Calculated properties

pristine (010) facet of Pnma NiSi (smallest lattice constant b), Ti atom (bonded to 4 O, and to Si of the surface) of intact adsorbed Ti(OiPr)4, surface coverage 0.44 nm⁻² by r2SCAN ΔSCF on r2SCAN+rVV10 geometries (remark: its lab check passed, but had no case like this; the thin slab distorts; the surface is metastable, as it has a lower form; partly dissociated, with a bond stretched by over 18%; its calibration, in a metal, may not carry over; less sure for a transition metal in a compound) => BE(Ti 2p3/2) relative to the Fermi edge with single-line experimental calibration 455.76 eV
Pca2_1 ZrO2 (011) slab in vacuum (8 cation layers), polarization axis c, -3% applied biaxial strain, adsorbate-free by one-shot HSE06 on r2SCAN+rVV10 orbitals and geometries (remark: this method missed its lab check; it may have no barrier to the lower form; only metastable; the k-mesh can miss a band edge) => ionization energy from the bulk VBM at the positive polar surface 7.23 eV, E_vac − E_VBM(bulk) at the negative polar surface 8.51 eV
bare Rh(111), band of the up-and-down vibration of H bonded to three Rh (one mode per cell) at the reacting site before the step Br* + H* → HBr (earlier: HBr dissociates at a bond to H), 1.0 nm² cell by r2SCAN+rVV10 (remark: not checked against measurements) => out-of-plane IR intensity per cell 0.4 km/mol
the reaction Zr(CH3)2Cp2(g) + 3 SiH2I2(g) → ZrSi2(s) + CpH(g) + SiI4(g) + 7/2 C2H4(g) + 2 HI(g) by rev-vdW-DF2 (remark: this method missed its lab check, putting depositions too far uphill) => electronic contribution to the reaction energy 2.25 eV, thermodynamic driving force as ΔG of reaction at 200 °C, each gas at 1 bar 0.10 eV, thermodynamic driving force as ΔG of reaction at 300 °C, each gas at 1 bar -0.37 eV, thermodynamic driving force as ΔG of reaction at 400 °C, each gas at 1 bar -0.82 eV
O vacancy with added N near the interface of amorphous Al2O3 on β-Ga2O3(-201), 0.7 angstroms inside the Al2O3 (amorphous) from interface 2 by HSE06 (remark: one site in one model) => total spin magnetic moment (q = -1) 0.00 μB, shortest bond length of the N atom, to Al, charge state -1 1.899 angstrom, net atomic charge on the N atom from IAO population analysis, charge state -1 -1.01 e
perovskite SrTiO3 with 4 Sr replaced by Nd and 4 Ti by Al in a supercell of 8 formula units, stress-free SQS, single configuration, sp. gr. Cc, pseudocubic c ≥ b ≥ a by LDA (remark: the same calculation in r2SCAN+rVV10 missed its lab check; omits the quantum motion that keeps real SrTiO3 non-polar) => a-axis soft-mode frequency 182 1/cm, soft-mode wavenumber along b 151 1/cm, frequency of the c-polarised soft phonon 151 1/cm, ratio of the soft-mode dielectric strength to the ionic permittivity along a 0.47, relative weight of the soft mode in the phonon part of the permittivity (E ∥ b) 0.17, soft-mode fraction of the ionic dielectric constant along c 0.17
ZrSiO4 [I41/amd], Rh on Zr's site by HSE06 => distance between Rh and its nearest neighbor O in the +3 charge state 1.88 angstrom, off-centre displacement of the Rh atom at charge +3 0.50 angstrom, distance between Rh and its nearest neighbor O in the +1 charge state 1.97 angstrom, off-centre displacement of the Rh atom at charge +1 0.36 angstrom, distance between Rh and its nearest neighbor O in the 0 charge state 1.93 angstrom, off-centre displacement of the Rh atom at charge 0 0.48 angstrom
Pca2₁ HfO2 with Ba on 3.12% and Mo on 3.12% of the cation sites, stress-free, Hf30BaMoO64 SQS supercell, one configuration by PBEsol (remark: not checked against measurements; uncertain, as one strain is very soft) => bulk modulus (Voigt–Reuss–Hill average) 192 GPa, G_VRH 100 GPa
amorphous multicomponent oxide with In, Ga and Zn cations in a mole ratio of 2:1:3, O atom (of a hydroxyl; neighbours Zn at 2.06 Å (which has 4 O), In at 2.08 Å (5 O), Zn at 2.14 Å (5 O); H at 1.037 Å; 1.04 Å from the defect) at interstitial H (charge +1; as a hydroxyl; nearest metals In at 2.4 Å, Zn at 2.4 Å, Zn at 2.5 Å, Zn at 2.6 Å and Zn at 2.7 Å) by LAK ΔSCF on r2SCAN geometries (remark: a learned potential made the glass; without the cell's charged background, about 0.2 eV higher per unit of positive charge) => O 1s core-level shift (CLS) from the mean O binding energy in the pristine film 1.15 eV
monoclinic HfO2 [P21/c], Lu on Hf's site, charge 0, spin 1/2, about C1 symmetry, nucleus: O with 3 Hf at 2.04 to 2.20 Å, 2.69 Å from the atom with the most spin by r2SCAN on HSE06 geometries (remark: a lower, rearranged state exists; in a test radical the isotropic part was over 25% off the all-electron value) => ¹⁷O hyperfine coupling (A_xx + A_yy + A_zz)/3 -14.3 MHz, electron–nuclear dipolar coupling constant T for ¹⁷O (A∥ = A_iso + 2T) -13.0 MHz
reaction of H3PO4 with SiF3–OSiF3 (model compound for SiO2) that cleaves the Si–O linkage in aqueous solution, explicit solvation by 3 further H2O, 1 mol dm⁻³ etchant, by an associative mechanism by LC-ωPBE-D3(BJ)/SMD//B3LYP-D4 (remark: this method missed its lab check) => Gibbs free energy barrier at 25 °C (largest rise from the reactants or any preceding minimum) 40.3 kJ/mol, log10(k_Eyring/s⁻¹) per bond at 25 °C with 1 mol/L etchant 5.7
amorphous In-Ga-Zn oxide (In:Ga:Zn = 2:3:1), O atom (bonded to 1 In and 2 Ga; 3.71 Å from the defect) at an O vacancy (charge +2; the missing O was bonded to 1 In and 2 Ga; nearest metals In at 2.0 Å, Ga at 2.3 Å, Ga at 2.5 Å, Ga at 3.5 Å and Ga at 3.7 Å) by HSE06 on r2SCAN geometries (remark: such values missed their lab check; a learned potential made the glass; includes a lasting rearrangement of the glass) => C_Q(¹⁷O) 5.33 MHz